- Sc4ZrO4 in I4/m: r²SCAN volume 12 Å³/atom